We ran DFT (PBEsol) on HfRh2Zn [P4/mmm] and found that its bulk modulus is 203 GPa.
We ran MACE-MPA-0 (machine-learned potential) on Mn6AlGa2Si3 [Immm] and found that its bulk modulus is 127 GPa.
We ran HISS on NaRhS2 [R-3m] and found that its bulk modulus is 78 GPa.
When Cs2NaScH6 [Fm-3m] is calculated with DFT (LDA), the bulk modulus is 24 GPa.
We ran DFT (PBEsol) on Cd2Zn2SeS3 [C2] and found that its bulk modulus is 66 GPa.
We ran DFT (PBEsol) on Al2ScPd2 [C2/m] and found that its bulk modulus is 118 GPa.
We ran PET-OMat-S (machine-learned potential) on Ti3Ni3GeSi2 [P-62m] and found that its bulk modulus is 160 GPa.
We ran PET-MAD-S 1.6 (machine-learned potential) on Rb2SrCdAs2 [P-4m2] and found that its bulk modulus is 24 GPa.
We ran rVV10 on BiGaO3 [R-3] (remark: doubtful: it relaxed to a cell whose proportions differ from the given one's by over 8%) and found that its bulk modulus is 58 GPa.
We ran PET-MAD-S 1.6 (machine-learned potential) on Ta2ZnC [R-3m] and found that its bulk modulus is 171 GPa.
When GeTe3 [P4/mmm] is calculated with SevenNet-0 (machine-learned potential), the bulk modulus is 47 GPa.
When Cs2NaLiMn2Te4 [C222] is calculated with PET-OMat-S (machine-learned potential) (remark: not the ground state), the bulk modulus is 16 GPa.
When Pt3Te5Se [R3] is calculated with rVV10, the bulk modulus is 54 GPa.
We ran SevenNet-0+D3(BJ) (machine-learned potential) on Mg2AgGaSe4 [I-42m] and found that its bulk modulus is 51 GPa.
We ran MACE-MPA-0+D3(BJ) (machine-learned potential) on LuScGe2O7 [C2] and found that its bulk modulus is 143 GPa.
When YTlGeI6 [P312] is calculated with DFT (LDA), the bulk modulus is 21 GPa.
We ran EAM (force field) on Pt4AgTi4Cu [Pmm2] and found that its bulk modulus is 148 GPa.
When Mo2CuRuNi2Ga2 [C222] is calculated with DFT (r2SCAN), the bulk modulus is 216 GPa.
When IrGa2 [Immm] is calculated with MACE-MPA-0 (machine-learned potential), the bulk modulus is 117 GPa.
We ran hybrid DFT (HSE06) on Ti3Al3Si2C4 [P-3m1] and found that its bulk modulus is 171 GPa.
When ZnAl3 [Cmmm] is calculated with MACE-MPA-0 (machine-learned potential), the bulk modulus is 73 GPa.
We ran DFT (PBEsol) on Sr3CaRh4Sn4 [I4mm] and found that its bulk modulus is 53 GPa.
When WAg2 [Immm] is calculated with EAM (force field), the bulk modulus is 141 GPa.
When Hf2Au3Ag [P4mm] is calculated with PET-OMat-S (machine-learned potential), the bulk modulus is 144 GPa.